anatase TiO2, (100) film at +3% biaxial strain, space group Imma, the ideal anatase cell's axes
functional: PBEsol on r2SCAN+rVV10 geometries
remark: not checked against measurements
mean Born effective charge of Ti along a: 6.83 e
mean Born effective charge of Ti along b: 6.10 e
mean Born effective charge of Ti along c: 5.63 e
mean Born effective charge of O along a: -3.41 e
mean Born effective charge of O along b: -3.05 e
mean Born effective charge of O along c: -2.81 e

amorphous SiO2 surface with an OH density of 4.1 nm⁻², reaction [C4H12NSi]* + Mo(C6H6)2 → [C4H12NSi]Mo(C6H6)* + C6H6 at a full inhibitor layer of bis(dimethylamino)dimethylsilane (bound by SiMe2(NMe2)2 + H* → SiC4H12N* + C2H7N; 2.1 per nm²), less one molecule per cell,, lateral cell area: 1.45 nm²
functional: r2SCAN+rVV10
remark: not checked against measurements; a structure isn't fully relaxed; one patch of a glass that a learned potential made; the reference layer relaxed to a lower form; the slab has a lower form
reaction energy (from the separated reactants to the adsorbed products): 1.44 eV
reaction energy (from the separated reactants to the separated products): 1.92 eV

amorphous InGaZnO4, O atom (bonded to 2 In and 1 Ga at 1.85 to 2.10 Å), defect-free, quenched sample 2
functional: LAK on r2SCAN geometries
remark: such values missed their lab check; a learned potential made the glass
quadrupole coupling C_Q of ¹⁷O: 5.07 MHz

the gas-phase dissociation GeCl2(NCMe)⁺ → GeCl2 + MeCN⁺, NCMe: acetonitrile
functional: ωB97M-V//ωB97X-D3(BJ)
remark: not checked against measurements
dissociation energy at 0 K: 3.91 eV

gaseous IrI(CO)3⁺, doublet, cation of: tricarbonyliodoiridium
functional: ωB97X-D3(BJ)
zero-point energy: 0.716 eV
lowest harmonic wavenumber: 54 cm-1
highest harmonic wavenumber: 2322 cm-1

amorphous multicomponent oxide with In, Ga and Zn cations in a mole ratio of 1:1:2, Ga atom (bonded to 4 O at 1.83 to 1.97 Å), defect-free, melt-quenched sample 5
functional: HSE06 on r2SCAN geometries
remark: such values missed their lab check; a learned potential made the glass
quadrupole coupling C_Q of ⁷¹Ga: 15.7 MHz

gas-phase reaction Si(CH3)3(OCH3) + SiF(OH)(OSiH3)2 → Si(CH3)3(OSiF(OSiH3)2) + CH3OH, second reactant: a molecular model of a silanol beside a fluoride; surface modeled: silica
functional: r2SCAN-D4//ωB97X-D3(BJ)
remark: not checked against measurements
activation enthalpy at 298 K (from separated reactants, singlet path): 84.4 kJ/mol

gaseous SiH4, 10 Pa in N2 diluent (100 Pa)
functional: unimolecular rate theory on PBE0-D3(BJ)
remark: the same calculation in ωB97M-V missed its lab check on main-group rates
log10 of the total one-step unimolecular decomposition rate in s⁻¹ (100 °C): -22.0
log10 of the total one-step unimolecular decomposition rate in s⁻¹ (200 °C): -14.8
log10 of the total one-step unimolecular decomposition rate in s⁻¹ (300 °C): -10.2
log10 of the total one-step unimolecular decomposition rate in s⁻¹ (400 °C): -6.9
temperature at which the total one-step unimolecular decomposition rate reaches 0.01 s⁻¹: 655 °C

amorphous multicomponent oxide with In, Ga and Zn cations in a mole ratio of 2:2:1, O atom (bonded to 1 In, 1 Ga and 1 Zn; 1.67 Å from the defect) at interstitial H (charge +1; as a hydroxyl; nearest metals Ga at 2.3 Å, Ga at 2.4 Å, Ga at 2.6 Å, Zn at 2.7 Å and In at 2.7 Å)
functional: LAK on r2SCAN geometries
remark: such values missed their lab check; a learned potential made the glass
quadrupole coupling C_Q of ¹⁷O: 3.99 MHz

monoclinic HfO2 (space group P21/c), Sn on Hf's site next to a vacancy of O, on the O site with 3 Hf neighbours at a mean 2.08 Å, net spin 1 μB at charge -1 and 0 μB at charge -2
functional: r2SCAN meta-GGA
remark: such barriers missed their lab check, and real ones can be far lower
classical capture barrier from the configuration-coordinate curves (electron capture at charge -1): 0.07 eV
Marcus capture barrier (electron capture at charge -1): 0.07 eV

amorphous multicomponent oxide with In, Ga and Zn cations in a mole ratio of 3:1:2, O atom (bonded to 2 In and 1 Ga at 1.81 to 2.23 Å), defect-free, melt-quenched sample 6
functional: LAK on r2SCAN geometries
remark: such values missed their lab check; a learned potential made the glass
quadrupole coupling C_Q of ¹⁷O: 4.79 MHz

atomic O adsorbed on fluorinated wurtzite ZnO(10-10), with 11.9 F per nm², adsorbate density 0.75 nm^-2
functional: r2SCAN+rVV10
remark: not checked against measurements; the surface is metastable, as it has a lower form; a bond of the surface opens
adsorption energy (negative if bound): -2.10 eV
adsorption energy (against half a free O2 molecule): 0.73 eV

bromellite (BeO), H_{O}, 1E20 defects/cm3 of charge -1, H shifted off its lattice site (interstitial-like, adjacent vacancy), no phonon scattering by carriers, single-mode RTA, 300 K
functional: HSE06 (partly with r2SCAN force constants) + T-matrix and Boltzmann transport
remark: the same calculation in r2SCAN missed its lab check on dopants that give free carriers; the defect's scattering is probably a little low
phonon frequency (below which 50% of the heat is carried): 7.4 THz
phonon mean free path (below which 50% of the heat is carried): 49 nm

wurtzite-structure GaN containing 25 at.% magnesium and 12.5 at.% tantalum relative to total cations, σ = 0, Ga30Mg12Ta6N48 SQS (one configuration), homogeneous P reversal, wurtzite → h-BN-like → inverted wurtzite
functional: r2SCAN meta-GGA
remark: the same calculation in r2SCAN+rVV10 missed its lab check; real films switch at far lower fields
intrinsic coercive field from the path's steepest slope (forward): 23.9 MV/cm
intrinsic coercive field from the path's steepest slope (backward): 23.1 MV/cm

the gas-phase abstraction Al(CH3)2Cl + H → Al(CH3)2 + HCl
functional: transition-state theory with Eckart tunneling on PW6B95-D3(BJ)//ωB97X-D3(BJ)
log10 of the rate constant in cm³ molecule⁻¹ s⁻¹ (100 °C, high-pressure limit): -20.5
log10 of the rate constant in cm³ molecule⁻¹ s⁻¹ (200 °C, high-pressure limit): -18.4
log10 of the rate constant in cm³ molecule⁻¹ s⁻¹ (300 °C, high-pressure limit): -17.0
log10 of the rate constant in cm³ molecule⁻¹ s⁻¹ (400 °C, high-pressure limit): -16.1

step in which adsorbed CH3 and adsorbed O react to give adsorbed CH2 and adsorbed OH on Mo(321)
functional: rev-vdW-DF2
C-H distance in the transition state (breaking bond): 1.62 Å
H-O distance in the transition state (forming bond): 1.19 Å
magnitude of the transition state's imaginary frequency (rigid slab): 1366 cm-1
net Bader charge on the adsorbate in the transition state: -1.34 e
zero-point correction to the forward barrier: -0.12 eV

a 6-atom Ag cluster on bare InP(110), lowest form found, unreacted with the surface
functional: r2SCAN+rVV10
remark: this method missed its lab check; a larger cell may hold a lower, longer shape
binding energy per atom against isolated adatoms (positive if bound): 0.50 eV
energy per atom relative to the bulk metal: 0.72 eV
binding energy per atom against free atoms (positive if bound): 2.45 eV
energy to split into adsorbed clusters of 4 and 2 atoms: -0.20 eV
energy to split into adsorbed clusters of 3 and 3 atoms: 0.47 eV

gas-phase dissociative ionization e⁻ + RuCpEt(CO) → RuCp(CO)⁺ + C2H5 + 2 e⁻
functional: r2SCAN-D4//ωB97X-D3(BJ)
remark: not checked against measurements
thermochemical threshold energy at 0 K: 9.44 eV

a shorted capacitor of tetragonal (P4mm) PbTiO3 (001) between SrO-ended SrVO3(001) electrodes, 17 cation planes thick, ending in TiO2, cubic perovskite SrVO3 strained to fit the film, abrupt single-domain model, planes counted from the interface that the polarization points away from
functional: r2SCAN+rVV10
remark: not checked against measurements
density of states at the Fermi level in cation plane 1: 0.0065 per eV per cation
density of states at the Fermi level in cation plane 2: 0.00027 per eV per cation
density of states at the Fermi level in cation plane 3: 0.00019 per eV per cation
density of states at the Fermi level in cation plane 4: 1.3e-05 per eV per cation
density of states at the Fermi level in cation plane 5: 8.9e-06 per eV per cation
density of states at the Fermi level in cation plane 6: 6.5e-06 per eV per cation

ZrSi2-type LuGe2
functional: TASK
remark: not checked against measurements
ballistic conductance per area (across the (001) plane): 0.732 ×10¹⁵ S/m²
ballistic conductance per area (across the (100) plane): 0.621 ×10¹⁵ S/m²
ballistic conductance per area (across the (010) plane): 0.386 ×10¹⁵ S/m²
ballistic conductance per area (across the (110) plane): 0.613 ×10¹⁵ S/m²
ballistic conductance per area (across the (101) plane): 0.651 ×10¹⁵ S/m²
ballistic conductance per area (across the (011) plane): 0.721 ×10¹⁵ S/m²

Al2O3 (amorphous), one Kr atom, at the saddle point of the hop through one cell's limiting aperture, centered 1.73 Å from the closest atom of the undeformed glass, nearest contact Kr–O 2.57 Å
functional: r2SCAN+rVV10
remark: a learned potential made the glass; bonds of the glass change; the gas only turns or shifts at the saddle; one of the path's saddles is unconfirmed, so the barrier may be too low; a lower path may be missing
harmonic wavenumber of the guest with the glass held still (highest mode): 210 cm-1
harmonic wavenumber of the guest with the glass held still (2nd highest mode): 130 cm-1

CH3CH(CH3)NH2(ads) on NiAl(110) with Al/Ni termination
functional: RPBE//rev-vdW-DF2
remark: the same calculation in rev-vdW-DF2 missed its lab check
adsorption energy (negative if bound): -0.41 eV
formation energy (against CH4(g), NH3(g) and H2(g)): 2.15 eV

elementary step MoI4(ads) + Si(ads) → MoI3(ads) + SiI(ads) on the Si-terminated (110) surface of Mo3Si
functional: optB88-vdW//rev-vdW-DF2
remark: the same calculation in rev-vdW-DF2 missed its lab check; only an estimate, as no saddle converged
activation barrier from the separately adsorbed reactants: 0.44 eV

two-atom system of uncharged Be and O in free space, lowest electronic state identified
functional: scalar-relativistic r2SCAN
highest occupied orbital energy (1.2 Å apart): -6.58 eV

AlN(10-10) (clean surface), Si atom (in Cl3Si; bonded to 3 Cl, and to N of the surface) of reacted SiCl4 (split into Cl3Si (on Al and N) and Cl (on Al)), 1.08 nm⁻² coverage
functional: r2SCAN on r2SCAN+rVV10 geometries
remark: other products may be lower
Bader charge of Si (ground state): 2.90 e
Bader charge of Si (with the core hole, counting its charge): 2.37 e
adsorbate's gain of Bader electrons with the core hole (which overstates the charge transfer): 0.46

clean (100)-oriented TiN surface, tricarbonyl(2,3-dimethylbutadiene)ruthenium adsorbed on a full inhibitor layer of pyridine (bound by pyridine → C5H4N* + ½ H2; 4.5 per nm²), less one molecule per cell,, 1.78 nm² supercell, gas pressure 10 Pa
functional: transition-state theory on optB88-vdW//r2SCAN+rVV10
remark: not checked against measurements; its electronic state is in doubt; with estimated vibrations
log10 of the equilibrium fractional coverage by the intact molecule, ignoring reactions (250 °C): -9.3

adsorbed iridium cluster of 5 atoms on single-layer WS2, lowest-energy isomer identified, without surface reaction
functional: DFT (PBEsol)
remark: the same calculation in r2SCAN+rVV10 missed its lab check
binding energy per atom against isolated adatoms (positive if bound): 1.62 eV
energy to detach one atom as an isolated adatom: 2.53 eV
energy per atom relative to the bulk metal: 3.02 eV
binding energy per atom against free atoms (positive if bound): 5.36 eV

hexagonal InN (space group P6_3mc, no. 186), (0001) extrinsic stacking fault
functional: HSE06 on r2SCAN geometries
step in an electron's potential energy across the fault (going towards the cation face): -0.342 eV

gas-phase dissociative electron attachment e⁻ + ZnEt(NCO) → Zn(NCO)⁻ + C2H5
functional: CCSD(T)//ωB97X-D3(BJ)
remark: not checked against measurements
thermochemical threshold energy at 0 K: 0.92 eV

two-atom system of uncharged Nb and Rh in free space, zero of energy at infinitely separated atoms, lowest electronic state obtained
functional: scalar-relativistic CCSD(T)
remark: not checked against measurements
interaction energy (0.45 Å apart): 3679.5 eV
interaction energy (0.5 Å apart): 2667.7 eV
interaction energy (0.6 Å apart): 1514.5 eV
interaction energy (0.7 Å apart): 899.8 eV
interaction energy (0.8 Å apart): 529.2 eV
interaction energy (0.9 Å apart): 308.6 eV

amorphous Ga-Zn oxide (Ga:Zn = 5:1), Ga atom (with a share of the trapped electrons; neighbours O at 1.84, 1.87 and 1.87 Å; nearest metal Ga at 2.44 Å; 1.49 Å from the defect) at an O vacancy (charge 0; the missing O was bonded to 3 Ga; nearest metals Ga at 1.5 Å, Ga at 1.6 Å, Ga at 2.2 Å, Ga at 3.4 Å and Ga at 3.7 Å)
functional: LAK on r2SCAN geometries
remark: such values missed their lab check; a learned potential made the glass
quadrupole coupling C_Q of ⁷¹Ga: 14.0 MHz
field-gradient asymmetry η: 0.67

cubic Si (space group Fd-3m, no. 227), recoil event initiated on the silicon sublattice, individual trajectory, 144-atom cell, T = 0 K, struck atom bound to 4 Si atoms and given 22.6 eV of kinetic energy, directed about 3° from [-3-1-1] and 57° from the direction of a bonding partner, Si atom 4.5 Å forward along the recoil axis at a lateral offset of 0.2 Å
functional: r2SCAN molecular dynamics
time of the highest potential energy: 89.1 fs
distance of the struck atom from its site (at the highest potential energy): 3.00 Å
closest Si-Si approach in the cell: 1.63 Å